First-principles data

gallium mononitride (GaN), neutral N vacancy, 36-atom supercell by PBE+D3(BJ) (remark: doubtful) -> total magnetization of the cell 0.412 Bohr magnetons, highest spin moment of any atom 0.052 Bohr magnetons